Computed values

With r2SCAN+rVV10, we obtain for Fm-3m Al(111) on Cmcm Fe3Al2Si4(010) a work of separation of 2.37 J/m², a shortest distance across of 2.39 Å and a contact potential of 0.0179 eV.